Calculated properties

| Crystal | Space group | System | Theory | Remark | Result |
|---|---|---|---|---|---|
| W4S5Se3 | Cm | Cm order with 55% unlike pairs | PET-OMat-S+D3(BJ) (machine-learned potential) | - | mean atomic volume 19 Å³/atom |
| AgHg₂InY₄ | R3̄m | - | PBEsol | without LO-TO splitting | ω_max(Γ) 145 cm^-1 |